First-principles data

Q: What does PET-OMat-S (machine-learned potential) give for a neutral Nb vacancy in Nb3Ru (Pm-3n) (32-atom cell, Ru-rich)?
A: The formation energy is 2.6 eV.

Task: estimate the PET-OMat-S (machine-learned potential) result for a neutral chromium-site vacancy in LaCr6S8 (R-3) (supercell size: 30 atoms, reference: pure elements).
Answer: formation energy 1.6 eV

Q: What does DFT-HSE06 give for a neutral O interstitial in ScCuZrSe4 (Imma) (28-atom cell, from the pure elements) (remark: doubtful: it includes the strain energy of another functional's geometry)?
A: The formation energy is -1.1 eV.

Q: What does DFT-PBEsol give for a neutral Mo vacancy in Ta2W3MoN6 (P3m1) (48-atom cell, from the pure elements)?
A: The formation energy is 1.1 eV.

Q: What does DFT-r2SCAN give for a neutral arsenic-site vacancy (site 1 of 2) in Sc5TiAs6 (C2/m) (supercell size: 36 atoms, reference: pure elements)?
A: The formation energy is 3.5 eV.

Task: estimate the DFT-r2SCAN result for a neutral francium-site vacancy in Fr2SiCl6 (Fm-3m) (supercell size: 36 atoms, reference: pure elements).
Answer: formation energy 5.9 eV

Q: What does SCAN+rVV10 give for a neutral lithium-site vacancy in LiNi2IO6 (R3) (supercell size: 40 atoms, reference: pure elements) (remark: doubtful: it includes the strain energy of another functional's geometry)?
A: The formation energy is 5.0 eV.

Task: estimate the DFT-r2SCAN result for a neutral titanium-on-tungsten antisite defect (next to 12 Ti and 2 W) in TiW (Pmmn) (Ti-rich case, periodic cell with 32 atoms).
Answer: formation energy 0.4 eV

Task: estimate the AM05 result for a neutral interstitial carbon atom in Sc3CoAl3Sn2 (P31m) (supercell size: 27 atoms, reference: pure elements) (remark: doubtful: it includes the strain energy of another functional's geometry).
Answer: formation energy 0.5 eV

Task: estimate the DFT-r2SCAN result for a neutral tantalum-site vacancy in Ta2Nb2Mn (I4/mmm) (supercell size: 25 atoms, reference: pure elements).
Answer: formation energy 4.2 eV

Q: What does DFT-r2SCAN give for a neutral tin-site vacancy in BaAgAuSnSe4 (C2) (supercell size: 32 atoms, reference: pure elements)?
A: The formation energy is 4.2 eV.

Task: estimate the DFT-HSE06 result for a neutral germanium-site vacancy (next to 4 Si) in Ge3Si2C (I-4m2) (supercell size: 54 atoms, reference: pure elements) (remark: doubtful: it includes the strain energy of another functional's geometry).
Answer: formation energy 2.1 eV

Q: What does HSE06+D3(BJ) give for a neutral S vacancy in AgAuS (P21/m) (36-atom cell, from the pure elements) (remark: doubtful: it includes the strain energy of another functional's geometry)?
A: The formation energy is 2.8 eV.

Q: What does DFT-r2SCAN give for a neutral V-on-Hf antisite (site 3 of 4) in VHf4TaC6 (P1) (36-atom cell, from the pure elements)?
A: The formation energy is 1.9 eV.

Task: estimate the DFT-PBEsol result for a neutral sulfur-on-tin antisite defect in Sn3PtS7Te (R3m) (supercell size: 24 atoms, reference: pure elements).
Answer: formation energy 2.3 eV

Q: What does DFT-HSE06 give for a neutral scandium-site vacancy (3-fold site) in Sc3Si (Pnma) (Sc-rich case, periodic cell with 32 atoms) (remark: doubtful: it includes the strain energy of another functional's geometry)?
A: The formation energy is 2.3 eV.

Task: estimate the DFT-HSE06 result for a neutral native francium interstitial in FrSnBr3 (Pm-3m) (supercell size: 35 atoms, reference: pure elements) (remark: doubtful: it includes the strain energy of another functional's geometry).
Answer: formation energy 0.5 eV

Task: estimate the DFT-r2SCAN result for a neutral palladium-on-gold antisite defect in Pd5Au2Cu (I4/mmm) (supercell size: 32 atoms, reference: pure elements).
Answer: formation energy 0.3 eV

Task: estimate the DFT-PBEsol result for a neutral chromium-site vacancy in CrFeCo2 (P4/mmm) (supercell size: 32 atoms, reference: pure elements) (remark: doubtful).
Answer: formation energy 2.3 eV

Q: What does SevenNet-0 (machine-learned potential) give for a neutral native titanium interstitial in Ba2TiNbO6 (P4/mmm) (supercell size: 30 atoms, reference: pure elements)?
A: The formation energy is 4.1 eV.

Q: What does DFT-PBEsol give for a neutral Os vacancy (site 2 of 2) in GdOs2 (P63/mmc) (36-atom cell, Gd-rich)?
A: The formation energy is 1.7 eV.

Q: What does DFT-r2SCAN give for a neutral sulfur-site vacancy (site 4 of 6) in Cd7S6Se (R3m) (supercell size: 42 atoms, reference: pure elements)?
A: The formation energy is 3.1 eV.

Q: What does DFT-r2SCAN give for a neutral As vacancy (next to 4 Pd, 2 Ti and 2 Zr) in HfZrTiPd4As4 (P1) (33-atom cell, from the pure elements)?
A: The formation energy is 3.1 eV.

Task: estimate the DFT-r2SCAN result for a neutral Hf-on-Pt antisite in Hf2PtAl2 (P4/mbm) (40-atom cell, from the pure elements).
Answer: formation energy 4.6 eV

Q: What does DFT-PBEsol give for a neutral Sn-on-Ge antisite (site 3 of 8) in SnGe4Si (P1) (24-atom cell, from the pure elements)?
A: The formation energy is 0.1 eV.

Q: What does DFT-HSE06 give for a neutral magnesium-on-rhodium antisite defect (8-fold site) in Mg5Rh6Bi (C2/m) (supercell size: 36 atoms, reference: pure elements) (remark: doubtful: it includes the strain energy of another functional's geometry)?
A: The formation energy is 0.7 eV.

Q: What does BLYP+D3(BJ) give for a neutral Ga vacancy (next to 2 P and 2 Sb) in Ga2Al2P3Sb (Amm2) (32-atom cell, from the pure elements) (remark: doubtful: it includes the strain energy of another functional's geometry)?
A: The formation energy is 1.9 eV.

Task: estimate the PET-OMAD-S (machine-learned potential) result for a neutral In interstitial in Hf2InN (P63/mmc) (32-atom cell, from the pure elements).
Answer: formation energy 4.7 eV

Task: estimate the DFT-HSE06 result for a neutral Au vacancy (site 2 of 2) in TaAu4 (C2/m) (30-atom cell, Au-rich) (remark: doubtful: it includes the strain energy of another functional's geometry).
Answer: formation energy 0.8 eV

Q: What does DFT-r2SCAN give for a neutral P-on-Ga antisite (site 1 of 4) in Ga8NP7 (R3) (32-atom cell, from the pure elements)?
A: The formation energy is 1.7 eV.

Q: What does PET-OMat-S (machine-learned potential) give for a neutral copper-on-silver antisite defect in NiAgCu2 (I4/mmm) (supercell size: 32 atoms, reference: pure elements)?
A: The formation energy is -0.3 eV.

Task: estimate the DFT-r2SCAN result for a neutral phosphorus-on-copper antisite defect in Cu3PS4 (P-43m) (supercell size: 32 atoms, reference: pure elements).
Answer: formation energy 2.1 eV